Compound  Symmetry  System  Functional  Remark  Result
Cu  Fm-3m  cleavage through a sheet of Bi on Cu sites in the (111) plane, 6.03 Bi per nm² or 1 per 3 primitive cells of the plane, neutral cell, cut between atomic planes 2.06 Å apart  r²SCAN  the guests by themselves already part the crystal  energy per unit area to pull the two half-crystals rigidly apart by 0.25 Å 0.075 J m-2; energy per unit area to pull the two half-crystals rigidly apart by 0.45 Å 0.190 J m-2; energy per unit area to pull the two half-crystals rigidly apart by 0.59 Å 0.279 J m-2; energy per unit area to pull the two half-crystals rigidly apart by 0.65 Å 0.317 J m-2; energy per unit area to pull the two half-crystals rigidly apart by 0.9 Å 0.468 J m-2; energy per unit area to pull the two half-crystals rigidly apart by 1.4 Å 0.702 J m-2
cubic CoSi2  Fm-3m  cleavage through a sheet of Mo on Co sites in the (111) plane, fluorite-type structure, 2.05 Mo per nm² or 1 per 4 primitive cells of the plane, neutral cell, cut between atomic planes 1.53 Å apart, with Si outermost on both sides  r²SCAN  -  rigid separation energy in the large-separation limit 3.351 J m-2